With r2SCAN+rVV10, we obtain for Na2Ca2SeTeF2 (space group P4mm) a formation energy of -2.45 eV/atom.